Calculated properties

Within r²SCAN+D3(BJ), the (010) surface of Mg2Zn2Se3Te (space group Cm) (8.3 Å film) is found to have a computed minimum vertical band gap of 2.830 eV.
The (100) surface of AgNbSe3 (space group Cmcm) (t_film = 3.5 Å) was studied in DFT-HSE06, where its computed minimum vertical band gap equals 1.441 eV.
Within HSEsol, the (100) surface of Li2Ba2ThS5 (space group C2/m) (t_film = 12.0 Å) is found to have a computed minimum vertical band gap of 2.812 eV.
The (100) surface of HgTlCl (space group P4/nmm) (t_film = 8.7 Å) was studied in DFT-HSE06, where its computed minimum vertical band gap equals 2.522 eV.
The (010) surface of CoAsS (space group Pca21) (16.5 Å film) was studied in DFT-HSE06, where its computed minimum vertical band gap equals 1.169 eV.
The (11-20) surface of ScInS2 (space group P63/mmc) (t_film = 5.5 Å) was studied in DFT-HSE06, where its computed minimum vertical band gap equals 1.953 eV.
Within HSE12s+SOC, a (11-20)-cut slab of CaZrP2 (~9 Å thick, indexed on the ordered crystal's axes, outermost Ca replaced by Mg) is found to have a computed minimum vertical band gap of 0.182 eV.
Within DFT-HSE06, the (010) surface of NbVO5 (space group P21/m) (5.5 Å film) is found to have a computed minimum vertical band gap of 3.966 eV.
The (11-20) surface of Pb2SnSTe2 (space group P-3m1) (t_film = 8.8 Å) was studied in HSEsol, where its computed minimum vertical band gap equals 1.336 eV.
Within DFT-HSE06, the (100) surface of Mg2SnSiP4 (space group I-4) (8.7 Å film) is found to have a computed minimum vertical band gap of 1.628 eV.
Within HSE12, the (010) surface of CaPb2Te3 (space group Immm) (t_film = 6.4 Å) is found to have a computed minimum vertical band gap of 2.134 eV.
Within DFT-r2SCAN, the (010) surface of ScAlO3 (space group P21/m) (11.3 Å film) is found to have a computed minimum vertical band gap of 4.339 eV.
Within DFT (LDA), a two-dimensional (2D) nanosheet of Hf2Pt2S3Se5 (space group Cm) (N = 2 layers) is found to have a computed minimum vertical band gap of 0.494 eV.
Within DFT-HSE06, K2CdGeSe4 (space group I-42m) is found to have a computed minimum vertical band gap of 2.939 eV.
Within DFT-HSE06, the (100) surface of InAl4Sb5 (space group I-4m2) (8.8 Å film) is found to have a computed minimum vertical band gap of 1.625 eV.
Within DFT-HSE06, the (001) surface of LiCaSb (space group Pnma) (4.1 Å film) is found to have a computed minimum vertical band gap of 1.719 eV.
The (100) surface of AlAsO4 (space group Cmmm) (6.0 Å film) was studied in DFT-HSE06, where its computed minimum vertical band gap equals 1.011 eV.
The (100) surface of SrCaGe (space group P4/nmm) (t_film = 22.0 Å) was studied in LAK, where its computed minimum vertical band gap equals 0.531 eV.
Ba2Sr2P2O (space group I4/mmm) was studied in DFT-HSE06, where its computed minimum vertical band gap equals 1.280 eV and its harmonic average of the effective mass of holes over crystal directions equals 0.356 m_0.
Within DFT-HSE06, the (11-20) surface of Cd2Zn3S2Se3 (space group R3m) (t_film = 6.0 Å) is found to have a computed minimum vertical band gap of 2.768 eV.
Within r²SCAN+SOC, the (11-20) surface of NaLuSe2 (space group R-3m) (t_film = 8.0 Å) is found to have a computed minimum vertical band gap of 2.626 eV.
Within DFT-HSE06, Hg4ZnS5 (space group I-4m2) is found to have a computed minimum vertical band gap of 0.820 eV.
The (110) surface of Pb6S5Te (space group P2/m) (t_film = 11.0 Å) was studied in DFT-r2SCAN, where its computed minimum vertical band gap equals 1.107 eV.
The (010) surface of Al2AsSb (space group Pmc21) (7.2 Å film) was studied in HISS, where its computed minimum vertical band gap equals 1.553 eV.